DFT results

Q: What does DD-PBE0 give for a N2 molecule at an interstitial site in amorphous InGaZnO with an In:Ga:Zn ratio of 5:1:3 (cavity-adjacent site, molecular η¹-N2 when q = 0, terminal N not metal-coordinated, bound N at r(Zn–N) = 2.40 Å, E_C − E_F = 0, relative to N2(g)) (remark: a learned potential made the glass; not checked against measurements; without dispersion; one site in one model)?
A: The defect formation energy, q = 0 is 1.87 eV.

Q: What does r2SCAN+rVV10//rev-vdW-DF2 give for the CH2CHC–NiSi(010) adsorption system (nickel/silicon surface termination, Miller indices in the b < a < c setting) (remark: the same calculation in rev-vdW-DF2 missed its lab check)?
A: The reaction energy of formation from gaseous CH4 and gaseous H2 is 2.58 eV.

Q: What does RPBE//rev-vdW-DF2 give for surface-bound SiIOH on silicon-terminated Mo3Si(110) (remark: the same calculation in rev-vdW-DF2 missed its lab check)?
A: The formation energy w.r.t. H2O(g) + SiH4(g) + HI(g) + H2(g) is -1.78 eV.

Task: estimate the HISS result for F on O's site in amorphous In-Zn oxide (In:Zn = 1:3) (at an O site originally bonded to Zn at 1.95 Å, Zn at 1.98 Å, Zn at 2.01 Å, In at 2.22 Å, Fermi level at the conduction band minimum, against ½F2 and ½O2) (remark: a learned potential made the glass; not checked against measurements; one site in one model).
Answer: defect formation energy, q = +1 -0.03 eV

Task: estimate the optB88-vdW//rev-vdW-DF2 result for Ir(cyclo[CCH2CH2CHCHCH2CH2CH])(MeCp) adsorbed on Ir(111) precovered with 5.0 O per nm² (1.61 nm² cell) (remark: the same calculation in rev-vdW-DF2 missed its lab check on clean surfaces).
Answer: E_form (ref. Ir(s), CH4(g), H2(g)) 12.01 eV and change in E_ads with respect to the pristine surface (positive = less strongly bound) 0.60 eV

Task: estimate the RPBE//rev-vdW-DF2 result for CHCHCCHC adsorbed on Si-terminated C49-TiSi2(021) (axes a < c < b) (remark: the same calculation in rev-vdW-DF2 missed its lab check).
Answer: reaction energy of formation from gaseous CH4 and gaseous H2 7.05 eV

Q: What does rev-vdW-DF2 give for AlH2(N(CH3)3)* on Al-terminated RuAl(100) (remark: this method missed its lab check)?
A: The formation energy relative to Al(s), CH4(g), NH3(g) and H2(g) is 1.35 eV.

Q: What does r2SCAN+rVV10//rev-vdW-DF2 give for OSiO adsorbed on Ni-terminated δ-Ni2Si(100) (axes b < a < c) (remark: the same calculation in rev-vdW-DF2 missed its lab check)?
A: The formation energy taking H2O(g), SiH4(g) and H2(g) as reference states is -1.89 eV.

Task: estimate the HISS result for fluorine interstitial (F_i) in a-In-Ga-Zn-O with In:Ga:Zn = 2:1:1 (at a site where it rests at charge -1 as a fluoride ion, with F bonded to Ga at 2.03 Å, In at 2.31 Å, Zn at 2.32 Å, Fermi level at the conduction band minimum, against ½F2) (remark: a learned potential made the glass; not checked against measurements; one site in one model).
Answer: defect formation energy, q = -1 -3.25 eV

Q: What does r²SCAN give for interstitial H near the interface of amorphous HfO2 on amorphous SiO2 (0.8 Å into the amorphous SiO2 from interface 1, bonded to 1 O at charge +1, bonded to 1 Hf at charge -1, Fermi level at the VBM of amorphous HfO2, against H2 molecules) (remark: one site in one model; the H stays a proton, with its electrons on the stack's own atoms; not converged with the cell's size; not checked against measurements)?
A: The formation energy (q = 0) is 1.90 eV.

Q: What does DD-PBE0 give for oxygen interstitial (O_i) in a-In-Ga-Zn-O with In:Ga:Zn = 4:2:3 (at a site where it rests at charge 0 as a peroxide ion, with O bonded to Ga at 1.89 Å, Zn at 2.09 Å, and O bonded to Ga at 2.05 Å, Zn at 2.25 Å, In at 2.40 Å, Fermi level at the conduction band minimum, against ½O2) (remark: a learned potential made the glass; not checked against measurements, and a related check on crystals missed; a single hole may be bound too weakly; one site in one model)?
A: The defect formation energy, q = -1 is 0.68 eV.

Task: estimate the optB88-vdW//rev-vdW-DF2 result for CH3N(CH2)NH2 adsorbed on Mo/N-terminated β-Mo2N(001) (remark: the same calculation in rev-vdW-DF2 missed its lab check).
Answer: formation energy taking CH4(g), NH3(g) and H2(g) as reference states 1.46 eV

Q: What does RPBE//rev-vdW-DF2 give for Cu(cyclo[CCHCHCHCH]) adsorbed on Al-terminated θ-CuAl2(001) (remark: the same calculation in rev-vdW-DF2 missed its lab check)?
A: The E_form (ref. Cu(s), CH4(g), H2(g)) is 6.76 eV.

Q: What does HISS give for fluorine interstitial (F_i) in a-In-Ga-Zn-O with In:Ga:Zn = 1:4:1 (fluoride site at q = -1, F–Ga bond lengths 1.96 and 2.11 Å, Fermi level at the CBM, referenced to ½F2) (remark: a learned potential made the glass; not checked against measurements; one site in one model)?
A: The defect formation energy, q = -1 is -3.70 eV.

Q: What does HISS give for F on O's site in amorphous In-Ga-Zn oxide (In:Ga:Zn = 2:1:3) (at an O site originally bonded to Ga at 1.87 Å, Zn at 1.97 Å, Zn at 2.02 Å, Zn at 2.20 Å, Fermi level at the conduction band minimum, against ½F2 and ½O2) (remark: a learned potential made the glass; not checked against measurements; one site in one model; includes a lasting rearrangement of the glass)?
A: The defect formation energy, q = -1 is 0.00 eV.

Q: What does r²SCAN give for an N vacancy near the interface of Si3N4 on polar GaN surfaces (interface 1, GaN (0001) (Ga face)/amorphous Si3N4, d = 5.5 Å into the Si3N4, site bonded to 3 Si atoms, Fermi level at the VBM of GaN, against N2 molecules) (remark: one site in one model; not checked against measurements)?
A: The formation energy (q = +1) is 0.35 eV.

Task: estimate the HISS result for oxygen interstitial in melt-quenched amorphous InGaZnO4 (3 K/ps) (at a site where it rests at charge 0 as a peroxide ion, with O bonded to Ga at 2.06 Å, In at 2.37 Å, In at 2.44 Å, and O bonded to Ga at 1.86 Å, In at 2.44 Å, Fermi level at the conduction band minimum, against ½O2) (remark: a learned potential made the glass; not checked against measurements, and a related check on crystals missed; a single hole may be bound too weakly; one site in one model).
Answer: defect formation energy, q = -1 -0.16 eV

Q: What does optB88-vdW//rev-vdW-DF2 give for W(110) with adsorbed SiClCH3 (remark: the same calculation in rev-vdW-DF2 missed its lab check; some starts fell apart, so it may be short-lived)?
A: The formation energy w.r.t. CH4(g) + SiH4(g) + HCl(g) + H2(g) is -1.83 eV.

Task: estimate the rev-vdW-DF2 result for Co(0001) with adsorbed CHCHC(CHC)CHCH (remark: this method missed its lab check).
Answer: reaction energy of formation from gaseous CH4 and gaseous H2 7.16 eV

Task: estimate the r2SCAN+rVV10//rev-vdW-DF2 result for Cp adsorbed on Al-terminated γ-TiAl(110) (remark: the same calculation in rev-vdW-DF2 missed its lab check; the slab's lower magnetic state isn't used).
Answer: reaction energy of formation from gaseous CH4 and gaseous H2 6.08 eV

Task: estimate the RPBE//rev-vdW-DF2 result for HCO adsorbed on Mo(110) with a precoverage of 1.7 (CH3)3CN nm⁻² (1.75 nm² surface supercell) (remark: the same calculation in rev-vdW-DF2 missed its lab check on clean surfaces).
Answer: formation energy taking CH4(g), H2O(g) and H2(g) as reference states 0.90 eV

Q: What does RPBE//rev-vdW-DF2 give for adsorbed cyclo-C(CH2CH3)(O)CHCHCHCH on the (111) surface of rhodium (remark: the same calculation in rev-vdW-DF2 missed its lab check)?
A: The formation energy taking CH4(g), H2O(g) and H2(g) as reference states is 8.67 eV.

Task: estimate the RPBE//rev-vdW-DF2 result for NH2 adsorbed on Ru(0001) precovered with 1.9 chd per nm² (1.59 nm² cell, chd: 1,3-cyclohexadiene) (remark: the same calculation in rev-vdW-DF2 missed its lab check on clean surfaces).
Answer: reaction energy of formation from gaseous NH3 and gaseous H2 0.00 eV

Q: What does rev-vdW-DF2 give for OH adsorbed on RhAl(110) exposing both Al and Rh atoms (remark: this method missed its lab check)?
A: The reaction energy of formation from gaseous H2O and gaseous H2 is -0.68 eV.

Task: estimate the HSE result for F_O in amorphous In-Zn oxide (In:Zn = 5:1) (site: O, original bonds: In 2.08/2.13/2.17/2.27 Å, Fermi level: CBM, reference states: ½F2 and ½O2) (remark: a learned potential made the glass; not checked against measurements; one site in one model; includes a lasting rearrangement of the glass).
Answer: defect formation energy, q = +1 -1.53 eV

Q: What does HISS give for N on O's site in amorphous Ga-Zn oxide (Ga:Zn = 2:1) (at an O site originally bonded to Ga at 1.84 Å, Ga at 1.86 Å, Ga at 1.87 Å, Fermi level at the conduction band minimum, against ½N2 and ½O2) (remark: a learned potential made the glass; not checked against measurements, and a related check on crystals missed; one site in one model)?
A: The defect formation energy, q = +1 is 6.84 eV and the defect formation energy, q = -1 is 2.68 eV.

Q: What does r2SCAN+rVV10//rev-vdW-DF2 give for cyclo-[CH2CH2CHCHCH] on Si-terminated NiSi2(111) (remark: the same calculation in rev-vdW-DF2 missed its lab check)?
A: The reaction energy of formation from gaseous CH4 and gaseous H2 is 4.60 eV.

Task: estimate the r²SCAN result for the nitrogen-on-oxygen substitutional defect in amorphous indium-gallium-zinc oxide (In:Ga:Zn molar ratio of 1:3:2) (on O site, pre-defect bond distances 1.89 Å to Ga and 1.99/1.99/2.00 Å to Zn, E_C − E_F = 0, w.r.t. ½N2 and ½O2) (remark: a learned potential made the glass; not checked against measurements, and a related check on crystals missed; one site in one model).
Answer: defect formation energy, q = +1 5.57 eV and defect formation energy, q = -1 4.10 eV

Task: estimate the HSE06 (relaxed in HSE06) result for the nitrogen-on-oxygen substitutional defect in amorphous indium-gallium-zinc oxide (In:Ga:Zn molar ratio of 1:1:2) (E_F = E_CBM, chemical potentials from ½N2 and ½O2, O site with bonds of 1.90 Å to Ga, 2.08 and 2.25 Å to Zn and 2.09 Å to In before substitution) (remark: a learned potential made the glass; not checked against measurements, and a related check on crystals missed; one site in one model).
Answer: defect formation energy, q = +1 6.11 eV, defect formation energy, q = 0 4.63 eV and defect formation energy, q = -1 3.06 eV

Q: What does HSE give for interstitial H near the interface of amorphous Al2O3 on amorphous In3GaZn2O8 (3.6 Å into the amorphous In3GaZn2O8 from interface 2, bonded to 1 O at charge +1, bonded to 1 In + 1 Zn at charge -1, Fermi level at the VBM of amorphous In3GaZn2O8, against H2 molecules) (remark: one site in one model; not checked against measurements)?
A: The formation energy (q = +1) is -3.05 eV and the formation energy (q = -1) is 2.85 eV.

Q: What does HISS give for F_O in amorphous In-Zn oxide (In:Zn = 2:1) (on O site, pre-defect bond distances 2.09 Å to Zn and 2.15/2.17/2.21 Å to In, E_C − E_F = 0, w.r.t. ½F2 and ½O2) (remark: a learned potential made the glass; not checked against measurements; one site in one model)?
A: The defect formation energy, q = +1 is -1.24 eV.

Q: What does HSE give for oxygen interstitial (O_i) in a-In-Ga-Zn-O with In:Ga:Zn = 1:3:6 (site that forms a peroxide in charge state 0, with O–Zn bond lengths of 1.96 and 1.98 Å for one O and 2.01 and 2.07 Å for the other, E_F at the CBM, referenced to ½O2) (remark: a learned potential made the glass; not checked against measurements, and a related check on crystals missed; one site in one model; includes a lasting rearrangement of the glass)?
A: The defect formation energy, q = 0 is 0.81 eV.